Calculations on Y2Mo3O12 in Pba2, no. 32 with r²SCAN yield an average phonon frequency of the Y atoms of 180 1/cm, an average phonon frequency of the Mo atoms of 303 1/cm and an average phonon frequency of the O atoms of 428 1/cm.

With r2SCAN+rVV10, we obtain for Sr3InP3 in Pnma an average phonon frequency of the Sr atoms of 113 1/cm, an average phonon frequency of the In atoms of 121 1/cm and an average phonon frequency of the P atoms of 224 1/cm.